{"formula": "NH₂/NH-terminated β-Si₃N₄(0001) with 6.0 NH₂ nm⁻² and 6.0 NH nm⁻²", "case": "surface N atom (bonded to H and Si, and to Ta of the adsorbate; donating an H bond to N; 0.1 Å above the adsorbate-free surface's top heavy atom) beside the adsorbed product of the step N-Ta(NMe2)4* + NH3 → N-Ta(NH2)(NMe2)3* + HNMe2 (earlier: Ta(NMe2)5 binds at N-H and loses NMe2 as HNMe2), θ = 0.67 nm⁻²", "xc": "r²SCAN on r²SCAN+rVV10 geometries", "remark": "the product may have lower forms", "ground-state partial charge on N from Bader analysis [e]": -1.75, "N Bader charge (core-hole state, incl. hole charge) [e]": -1.46}
{"formula": "gaseous SnCl4(NCMe)⁺", "case": "doublet, cation of: (acetonitrile)tetrachlorotin", "xc": "ωB97X-D3(BJ)", "maximum Cl-Sn-N angle [deg]": 156}
{"formula": "CH3CHCHC adsorbed on Al-terminated θ-CuAl2(001)", "xc": "rev-vdW-DF2", "shortest C–Al bond length between adsorbate and surface [Å]": 2.00, "longest carbon-carbon bond length in the adsorbate [Å]": 1.53, "longest intra-adsorbate C-H bond length [Å]": 1.11}
{"formula": "gaseous SiCl2(OH)2", "case": "name: dichlorodihydroxysilane", "xc": "ωB97X-D3(BJ)", "ZPE [eV]": 0.882, "lowest harmonic vibrational frequency [cm^-1]": 105, "highest ν_harm [cm^-1]": 3937}